Simulation summary

PET-OMat-S (machine-learned potential) gives Ta3NbN4 (Pmm2) an energy relative to the ordered Imm2 structure of -0.192 meV per atom.